DFT results

| crystal | functional | remark | result |
|---|---|---|---|
| the reaction CH3NC(CH3)O* + O* → CH3NC(CH2)O* + OH* on Ru(10-11) | harmonic transition-state theory on RPBE//rev-vdW-DF2 | the barrier may be too low, as DFT didn't follow the whole path | log10 of the forward rate coefficient in s⁻¹ per surface site at 200 °C, for unit coverages of the reactants -0.1; log10 of the forward rate coefficient in s⁻¹ per surface site at 300 °C, for unit coverages of the reactants 2.1; log10 of the forward rate coefficient in s⁻¹ per surface site at 400 °C, for unit coverages of the reactants 3.6; log₁₀(k_−1/s⁻¹), reverse step, per site with θ = 1 for each reacting adsorbate, T = 300 °C 5.8 |
| the reaction CH2C(O)CHCHCHCHCH* → CH2C(O)CHCHCH* + C2H2* on Mo(110) | harmonic transition-state theory on r2SCAN+rVV10//rev-vdW-DF2 | the same calculation in rev-vdW-DF2 missed its lab check on barriers | decadic logarithm of the forward rate coefficient in s⁻¹ at 200 °C 5.3; decadic logarithm of the forward rate coefficient in s⁻¹ at 300 °C 6.7; decadic logarithm of the forward rate coefficient in s⁻¹ at 400 °C 7.6; log₁₀(k_−1/s⁻¹), reverse step, per site with θ = 1 for each reacting adsorbate, T = 300 °C -3.0 |